First-principles data

Within r2SCAN, La3Li3Bi4 [I-43d, no. 220] is found to have a CBM effective mass of 0.40 m_0.
Ta4TiC5 [R-3m, no. 166] was studied in LDA, where its theoretical E_g equals 0.00 eV.
SrGeSb2O8 [C2/m, no. 12] was studied in r2SCAN, where its bulk modulus B equals 57 GPa.
Within PBEsol, Co3PdNi4 [C2/m] (at 10 GPa) is found to have a longest Co–neighbour distance in the first coordination sphere of 2.586 Å and a volume change of -3.926 %.
Ag2ZnSnSTe3 [Cm, no. 8] was studied in PBEsol, where its cell parameter a equals 8.453 Å, its b-axis length equals 8.668 Å, its c-axis length equals 7.537 Å, its volumetric mass density equals 5.896 g/cm^3, its mean distance to the closest neighbouring atom equals 2.516 Å and its conventional unit cell angle β equals 123.8 degrees.
Within rigid-ion Morse (force field), Al4ZrTi2O12 [R-3, no. 148] (uniaxial strain ε = -3% along [11-20]) is found to have an energy relative to the unstrained structure of 8.742 meV/atom and a σ (uniaxial, tension positive) of -9.551 GPa.
Within PBEsol, BaGa2Se2Te2 [Cccm, no. 66] is found to have a cell parameter a of 6.511 Å, a b-axis length of 11.76 Å, a c-axis length of 11.48 Å, a volumetric mass density of 5.212 g/cm^3 and a mean distance to the closest neighbouring atom of 2.626 Å.
Within HSE06, RuF2I2 [Cmmm, no. 65] (remark: doubtful: the result may have an error that comes from the set-up or the analysis) is found to have a maximum local spin moment of 1.331 Bohr magnetons.
Within r2SCAN, Ba3Mg4Zn2Sb6 [P31m, no. 157] is found to have a direction-averaged hole mass m_h (harmonic mean) of 0.211 m_0.
Within LDA, Na2MnSnS4 [I-4, no. 82] is found to have a net magnetization of 0.00 Bohr magnetons per atom.
TaV2C2 [Immm, no. 71] was studied in r2SCAN, where its volumetric mass density equals 8.968 g/cm^3, its mean distance to the closest neighbouring atom equals 2.047 Å, its cell parameter a equals 3.012 Å, its b-axis length equals 4.020 Å, its c-axis length equals 9.385 Å and its mean distance between the tantalum site and the 4 closest atoms equals 2.177 Å.
V11Mo [Immm, no. 71] was studied in PBEsol, where its electronic DOS in a window of about ±0.4 eV centered on the Fermi energy equals 1.505 states/eV per atom.